According to r²SCAN, Rb3AuSn4 (Pmmn) has a second-order elastic constant C44 of 6.0 GPa, a second-order elastic constant C55 of 6.0 GPa and a second-order elastic constant C66 of 6.7 GPa.

According to r²SCAN, ScTc2Be9 (P63/mmc) has a Be–Be nearest-neighbor distance of 2.15 angstrom, a distance between the nearest technetium and beryllium atoms of 2.49 angstrom and a distance between the nearest scandium and beryllium atoms of 2.54 angstrom.

At the r2SCAN with spin–orbit coupling level, CsBeScSe3 (Cmcm) shows a SOC-induced valence-band spin splitting of 0.00 meV, a valence-band spin-splitting coefficient α of 0.00 eV Å, a conduction-band spin splitting of 0.00 meV and a conduction band spin splitting parameter αc of 0.00 eV Å.

At the r2SCAN+rVV10 shifted to the HSE06 gap level, C3H3IO2 (Cmce) shows a static index of refraction (electronic only) of 1.88, a high-frequency dielectric constant ε∞ of 3.52, a refractive index at 589 nm of 1.95, an optical anisotropy Δn in the long-wavelength limit of 0.380, a birefringence Δn at 589 nm of 0.443 and an Abbe no. of 15.

At the r²SCAN level, Nb3PtC (Cmcm) shows a modulus of rigidity of 82.0 GPa, an elastic modulus of 220 GPa, a Poisson's ratio of 0.34, a crystal density of 10.6 g cm⁻³, a B of 233 GPa and a universal elastic anisotropy (AU) of 0.34.

According to r²SCAN, BaMgCuSn2 (I-4m2) has a n(Ba 5p) per atom summed over filled states of 6.0, an EF-referenced center of mass of the occupied Ba 5p partial DOS of -13.68 eV, a n(Cu 3d) per atom summed over filled states of 9.8, an EF-referenced center of mass of the occupied Cu 3d partial DOS of -2.64 eV, a n(Sn 5s) per atom summed over filled states of 1.6 and an EF-referenced center of mass of the occupied Sn 5s partial DOS of -7.37 eV.

According to r²SCAN, Li6O(PO4)Br (F-43m) has an electron DOS effective mass of 0.55 mₑ, an electron effective density of states (Nc) at 300 K of 1e+19 cm⁻³, an energy difference between the first and second conduction bands of 2.21 eV, a hole mass of 43 mₑ, a mdh* of 37 mₑ and an effective density of states at the valence band edge at 300 K of 5.8e+21 cm⁻³.

At the r²SCAN level, WFeB4 (P-6m2) shows a size of the spin moment per iron atom with spin-orbit interaction included of 1.55 μ_B.

According to r2SCAN+rVV10, Ti(SeO3)2 (R3) has a m* of holes parallel to the (001) plane of 1.6 mₑ and a mh* (∥ c) of 1.1 mₑ.

According to r2SCAN+rVV10 shifted to the HSE06 gap, Ba2YNpS6 (P21/c) has a RI at 589 nm (along b) of 2.95, a refractive index along the c axis at 589 nm of 2.96 and an index of refraction for 589 nm light polarized perpendicular to the bc-plane of 3.11.

According to r²SCAN, BiInSnO6 (P42nm) has a n(O 2p) per atom summed over filled states of 5.0 and a barycentre of the filled part of the O 2p band referenced to the valence band edge Ev of -2.18 eV.

According to r2SCAN+rVV10, C10H14B2Cl4N2O4Pd (P-1) has a mean N Bader volume of 12.8 Å³, a mean H Bader volume of 4.1 Å³, a mean Pd Bader volume of 20.1 Å³, a mean B Bader volume of 1.9 Å³, a mean C Bader volume of 10.6 Å³ and a mean O Bader volume of 19.1 Å³.